First-principles data

According to ωB97X-D3(BJ), the bimolecular gas-phase exchange Ta(CH3O)5 + Zn(C2H5)2 → Ta(C2H5)(CH3O)4 + Zn(C2H5)(CH3O) has a 298 K reaction entropy at 1 bar of 14.0 J/(mol K) and a zero-point energy difference (products minus reactants) of -1.0 kJ mol⁻¹. At the HISS level, a substitutional vanadium impurity at the titanium site in rutile (titanium dioxide) (net spin moment: 0 μB for charge +1, 1 μB for charge 0) (remark: depends on the cell's size; such values missed their lab check) shows a ΔE_rel at q = +1, initial geometry q = 0 of 1.24 eV, a Huang–Rhys factor S for relaxation in charge state +1 from the geometry of charge state 0 of 29, an accepting-mode phonon energy ħΩ for charge state +1, along the +1/0 configuration coordinate of 38 meV, a ΔE_rel at q = 0, initial geometry q = +1 of 1.53 eV, a Huang–Rhys factor S for relaxation in charge state 0 from the geometry of charge state +1 of 44 and an accepting-mode phonon energy ħΩ for charge state 0, along the +1/0 configuration coordinate of 31 meV. At the DD-RSH-CAM level, a substitutional cobalt impurity at the tin site (CoSn) in inverse spinel zinc orthostannate (space group P4122, no. 91) (remark: a charge may not be stable; less sure for a partly filled d or f shell; the host's gap may be too wide; this method missed its lab check) shows a charge-state transition level (+/0) referenced to the VBM of 1.76 eV and a charge-state transition level (+/0) under the CBM of 3.02 eV. According to HSE06, the carbon–aluminum complex (CSi–AlSi) in beta-silicon nitride (net spin moment: 1 μB for charge -2, 0 μB for charge -3) (remark: the pair isn't bound at some charges; such energies were too low in their lab check) has a vertical photoionization energy for electron emission from charge state -3 of 2.99 eV and a classical (Franck-Condon) emission energy for radiative hole capture at charge -3 of 2.78 eV. According to r2SCAN ΔSCF, an O atom (bonded to 2 Hf at 2.05 to 2.14 Å and 1 Ti at 2.06 Å; 2.8 Å from the defect's centre; 2.1 Å into the amorphous HfO2 from the electrode's outer plane) at an N vacancy (in the electrode's outer plane against the amorphous HfO2) in a stack of a-HfO2/a-SiO2 between TiN(001) electrodes with 1.7 extra O atoms per nm² (remark: atoms' shifts narrowly missed their lab check; one small model of the interface; the stack has a lower, rebuilt form) has a ΔE_B(O 1s) relative to the same atom in the defect-free system of 0.11 eV. At the r²SCAN level, an O atom (bonded to 1 Ga and 2 Zn; 3.15 Å from the defect) at an O vacancy with one H 2.3 Å away (charge -1; as H on metal; the missing O was bonded to 2 Ga and 1 Zn; the metals nearest to the vacant site are Zn at 1.2 Å, Ga at 1.7 Å, Ga at 2.5 Å, Ga at 3.0 Å and Ga at 3.1 Å) in amorphous GaZnO_x (Ga/Zn = 2/1) (remark: such values missed their lab check; a learned potential made the glass; metals trap two of the electrons) shows a C_Q(¹⁷O) of 5.27 MHz and an EFG asymmetry parameter η of 0.44. At the RPBE//r2SCAN+rVV10 level, the ligand transfer F* + SiHCl(CH3)2 → H* + SiFCl(CH3)2, which hands H to a top Li atom (originally bonded to 5 F) on (100) facet of LiF (1.18 nm² supercell) (remark: r2SCAN+rVV10 missed its lab check on barriers; a lower path may exist; a surface atom is also pulled from its site; the saddle may be that of another motion) shows an activation barrier relative to the adsorbed state of 2.73 eV, an E_TS − E_separated reactants of 2.97 eV and a reverse activation barrier relative to the adsorbed products of 0.18 eV. According to HSE06 ΔSCF, an O atom (bonded to 1 H at 0.98 Å and 2 Al at 1.77 to 1.81 Å; bonded to the added H; 4.9 Å into the amorphous Al2O3 from the interface at the Ga face (0001) of Al0.25Ga0.75N) at interstitial H (charge +1; 4.9 Å into the amorphous Al2O3 from the interface at the N face (000-1) of Al0.25Ga0.75N) in a stack of Al2O3 on Al0.25Ga0.75N(0001) (remark: atoms' shifts narrowly missed their lab check; one small model of the interface; the glass has partly ordered) has a ΔE_B(O 1s) relative to the same atom in the defect-free system of 3.16 eV. At the LAK with a full core hole on r2SCAN geometries level, an O atom (of a hydroxyl; neighbours Ga at 1.87 Å (which has 4 O), Ga at 1.98 Å (5 O); H at 0.983 Å; 0.98 Å from the defect) at interstitial H (charge +1; as a hydroxyl; nearest metals Ga at 2.4 Å, Ga at 2.5 Å, Ga at 2.8 Å, Ga at 3.0 Å and Ga at 3.1 Å) in Ga2O3 in the amorphous state (convolved with a 1 eV broadening function, energies calibrated on the observed peak of ZnO) (remark: such values missed their lab check; a learned potential made the glass; includes a lasting rearrangement of the glass) shows an O K-edge onset energy (σ = 0.25 Mb) of 533.87 eV, an E_centroid (O K-edge XAS, 528–548 eV) of 539.85 eV, an energy position of peak 1 of 2 in the O K-edge X-ray absorption near-edge structure of 538.4 eV and a hν at the 2nd of 2 O K-edge absorption maxima of 540.6 eV. According to optB88-vdW//rev-vdW-DF2, SiH3CH3 adsorbed on Si-terminated TaSi2(10-12) precovered with 7.9 Br per nm² (1.53 nm² cell) (remark: the same calculation in rev-vdW-DF2 missed its lab check on clean surfaces; the surface itself rearranges; an adsorbed state may be short-lived; the layer has a lower arrangement that the search missed; may include a further rebuilding of the surface) has an adsorption energy E_ads (negative = bound) of -0.36 eV. At the r2SCAN+rVV10 level, the band of the antisymmetric N-C stretch of CH2 bonded to C and N (mixed with the skeletal bend at CH2 bonded to two C; one mode per cell) at the reacting site after the step O-H* + SiMe3(NC4H8) → O-SiMe2(NC4H8)* + CH4 on α-cristobalite SiO2(101) with 4.9 single silanols per nm² (1.6 nm² cell) (remark: such values missed their lab check in r2SCAN+rVV10; the product may have lower forms) shows a harmonic frequency of 1084 cm-1. At the ωB97M-V//r2SCAN+rVV10 level, the etch reaction LaCl3(s) + 2 THF(g) → LaCl3(THF)2(g) of bulk LaCl3 (space group P63/m) (remark: only r2SCAN+rVV10 has a lab check's verdict) shows an overall reaction energy per removed atom of 1.26 eV. At the r²SCAN level, an interstitial titanium atom (Ti(i)) in hafnon (hafnium silicate) (in the most stable geometry along its diffusion pathway) (remark: depends on the cell's size; a rival form or path lies close; not checked against measurements) shows a relaxation volume at charge +4, Fermi level at the top of the valence band of 14.9 Å^3 and an Ω_rel for q = +4 with E_F at the conduction-band minimum of 30.8 Å^3. At the harmonic transition-state theory on r2SCAN+rVV10//rev-vdW-DF2 level, the elementary step Al(CH3)2Cl* → Al(CH3)2* + Cl* on the Al termination of Al3Ti(110) at 15.0 nm⁻² F precoverage (supercell area of 1.4 nm²) (remark: the same calculation in rev-vdW-DF2 missed its lab check on clean surfaces' barriers; the surface itself rearranges; the layer rearranges into a higher form than its reference, and a lower one may exist; the layer has a lower arrangement that the search missed; may include a further rebuilding of the surface; only an estimate, as no saddle converged; may be too fast, as any rise to the separated fragments isn't counted) shows a log10 k_f(200 °C) in s⁻¹ of 12.4, a log10 k_f(300 °C) in s⁻¹ of 12.4 and a log10 k_f(400 °C) in s⁻¹ of 12.4. At the RPBE//r2SCAN+rVV10 level, the reaction B(C2H5)2* → BH(C2H5)* + C2H4(g) (β-hydride elimination; the group's β H atom goes to the B atom that bore the alkyl) at the two atoms of one dimer (Ge-B(C2H5)2 and Ge-H) on otherwise H-covered Si(001)-2×1, with its top layer of Ge (cell area 2.36 nm²) (remark: not checked against measurements) shows an E(separated products) − E(initial state) of 1.14 eV. At the r2SCAN with HSE06 band edges level, Co on Ge's site in α-quartz GeO2 (space group P3121) (with the pure elements as reservoirs) (remark: not checked against measurements) shows a formation energy (E_F = E_g/2) of 3.31 eV and a stable charge state q at midgap E_F of 0.00 e. At the rev-vdW-DF2 level, the reaction Ti(N(CH3)2)3(Cp)* + H* → Ti(N(CH3)2)2(Cp)* + HN(CH3)2* on N/Ti-terminated TiN(100) shows a Ti–N distance in the transition state, breaking bond of 2.24 Å, a TS N···H distance (bond formation) of 1.46 Å, a ν_imag of the transition state (magnitude, slab frozen) of 767 cm-1, a total net Bader charge of the adsorbed species in the TS geometry of -0.09 e and a zero-point energy correction to the forward activation energy of 0.05 eV. At the optB88-vdW on rev-vdW-DF2 geometries level, an ordered monolayer of the alcohol C8H18O (R-OH → RO* + H*, R = octyl, H* on a surface anion) on bare AlN(10-10) (2.59 molecules per nm², 2 per cell) (remark: not checked against measurements) shows an average reaction energy per adsorbate (uncoated surface and gas as reference, negative = favourable) of -4.04 eV. At the rev-vdW-DF2 level, Al(C2H5)3 on the Al/Rh-terminated RhAl(110) surface at an initial Rh adatom coverage of 15.8 nm⁻² (supercell area of 1.01 nm²) (remark: an adsorbed state may be short-lived; it may split as it lands) shows a nearest surface Rh distance from adsorbate Al of 2.41 Å, a nearest surface Rh distance from adsorbate C of 2.11 Å, a longest Al–C bond in the adsorbed species of 2.54 Å and a largest C-C bond length inside the adsorbate of 1.54 Å. According to RPBE + harmonic transition-state theory on rescaled r2SCAN geometries and vibrations, carbon diffusing interstitially in hafnium diboride (space group P6/mmm, no. 191) (direction of minimum diffusion coefficient: [001]) (remark: not checked against measurements; most of the impurity would be trapped at vacancies, so a measured diffusivity would be lower) has a log₁₀[D(100 °C)/(m² s⁻¹)] of -34.1, a log₁₀[D(400 °C)/(m² s⁻¹)] of -21.5, a log₁₀[D(800 °C)/(m² s⁻¹)] of -15.6, a diffusion activation energy Q (from the slope of the Arrhenius plot at 400 °C) of 2.09 eV and a log₁₀[D₀/(m² s⁻¹)] at 400 °C of -5.8. According to r2SCAN ΔSCF on r2SCAN+rVV10 geometries, an N atom (bonded to 2 C and Ga, and to Ga of the surface) of intact adsorbed Ga(NMe2)3 on a-InGaZnO4 functionalized with OH at 6.9 groups/nm² (surface coverage 0.86 nm⁻²) (remark: its lab check passed, but had no case like this; one small patch, and a learned potential made the glass; the surface is metastable, as it has a lower form; a bond of the surface opens) has a N 1s binding energy (referenced to the vacuum level of the adsorbate-free surface, calibrated to one measured line) of 404.10 eV. According to ωB97X-D3(BJ), gaseous CrCp(NH2)⁺ (quartet, cation of: amido(cyclopentadienyl)chromium) has a shortest centre–ligand Cr–C bond distance of 2.171 Å, a largest Cr–C separation between centre and ligand of 2.241 Å, a d(Cr–N) of 1.800 Å and an angle between the Cr–Cp centroid vector and the Cr–N bond of 145 deg. According to binary-encounter-Bethe (BEB) theory on G0W0 levels//ωB97X-D3(BJ), gaseous PBr (name: phosphorus monobromide) (remark: not checked against measurements) has a total ionization cross section at an incident electron energy of 70 eV of 8.08 Å², a total ionization cross section at an incident electron energy of 100 eV of 7.44 Å², a total ionization cross section at an incident electron energy of 200 eV of 5.44 Å², a total ionization cross section at an incident electron energy of 500 eV of 2.99 Å² and a total ionization cross section at an incident electron energy of 1000 eV of 1.76 Å². According to PBEsol on HSE06 geometries, a substitutional zinc impurity at the yttrium site (ZnY) in cubic yttrium oxide (charge -2, spin 1/2, on the Y site with 6 O at a mean 2.28 Å, about C1 symmetry, nucleus: Y with 6 O at 2.29 to 2.32 Å, 3.12 Å from the atom with the most spin) (remark: this charge is never the stable one; the isotropic part lacks core polarization) has an isotropic HFCC of ⁸⁹Y of -30.0 MHz and an Y-89 axial HFCC b (A∥ = a_iso + 2b) of -1.39 MHz. At the r2SCAN ΔSCF on HSE06 geometries level, an O atom (bonded to 2 Si at 1.61 to 1.62 Å with an angle of 116°; 4.1 Å from the defect's centre; 1.4 Å into the amorphous SiO2 from the interface) at Si on C's site (charge 0; 2.0 Å into the 4H-SiC from the interface) in a stack of SiO2 on 4H-SiC(11-20) (remark: atoms' shifts narrowly missed their lab check; one small model of the interface) shows a ΔE_B(O 1s) relative to the same atom in the defect-free system of -0.29 eV. At the r2SCAN+rVV10 level, the band of the antisymmetric Si-C stretch of CH3 bonded to Si (mixed with the rock of CH3 bonded to Si; 2 modes per cell) at the reacting site after the step SiMe3(NMe2) → SiMe3* + NMe2* on clean α-Al2O3(0001) surface (1.4 nm² surface cell) (remark: not checked against measurements; other bonds also changed, which the equation doesn't show; the product may have lower forms) shows an out-of-plane IR intensity per cell of 9.0 km/mol. According to RPBE//rev-vdW-DF2, N2O adsorbed on the Rh(111) surface with 1.9 preadsorbed acetylacetonate ligands per nm² (1.57 nm² cell, acac: acetylacetonate) (remark: the same calculation in rev-vdW-DF2 missed its lab check on clean surfaces; the clean surface's cell may differ in width) has a shift in adsorption energy vs. the clean surface (positive if weaker) of 0.19 eV. At the PBEsol on HSE06 geometries level, yttrium on a lattice site (YC) in carbon (space group Fd-3m, no. 227) (charge +2, spin 3/2, about C3v symmetry, nucleus: C with 4 C at 1.52 to 1.55 Å, 2.21 Å from the atom with the most spin, mean of 3 alike) (remark: the ground state is unsure) shows a ¹³C Fermi contact term a of 7.51 MHz, a dipolar ¹³C hyperfine coupling constant T (A∥ = a_iso + 2T) of 1.48 MHz and a Voronoi spin population of the atom of 0.034 electrons. According to harmonic transition-state theory on optB88-vdW//rev-vdW-DF2, the dissociation step Mo(HBr)(NH2)Br(ad) → Mo(NH2)Br(ad) + HBr(ad) on β-Mo2N(001) with mixed Mo/N termination (remark: the same calculation in rev-vdW-DF2 missed its lab check on barriers; the program warned about an electronic state) has a base-10 logarithm of the per-site reverse rate constant in s⁻¹ at 300 °C and unit coverages of 11.0. According to RPBE ΔSCF on r2SCAN+rVV10 geometries, a C atom (in C5MoO5; bonded to O and Mo) of reacted Mo(CO)6 (split into C5MoO5 (on Cu) and CO (on Cu)) on pristine copper (100) substrate (surface coverage 0.99 nm⁻²) (remark: its lab check passed, but had no case like this; other products may be lower; a charge-transfer final state, so the main line may lie higher) has a binding energy of the C 1s photoemission line (zero at the Fermi level, calibrated using one measured line) of 285.99 eV. According to r2SCAN+rVV10 + harmonic transition-state theory on rescaled rev-vdW-DF2 geometries and vibrations, fluorine ingress at the (111) face of molybdenum (3 F adatoms per cell (5.8 per nm²), the least tightly bound one going from its lowest-energy absorbed state up to 2.15 Å deep to the lowest-energy one 2.15–4.3 Å deep, the rest staying on the surface) (remark: not checked against measurements) has a log10 k (k in s⁻¹) at 200 °C of 9.4, a log10 k (k in s⁻¹) at 300 °C of 10.0 and a log10 k (k in s⁻¹) at 400 °C of 10.4. According to LDA, wurtzite ZnO with Sc on 8.33% of the cation sites and compensating vacancies on 4.17% of the cation sites (stress-free, one quasi-random Zn42Sc4O48 cell, uniform polarization reversal through the layered hexagonal structure) has a ferroelectric polarization P_s along c, half of the total reversal 2P_s of 79.0 μC/cm².